PBEsol gives Cl substituting for Co at the Σ3 (112)[1-10] symmetric tilt grain boundary in fluorite CoSi2 (one solute atom per 1.04 nm²) (remark: not checked against measurements) a segregation energy from a substitutional site in bulk CoSi2 (negative if bound) (most stable site) of -0.46 eV.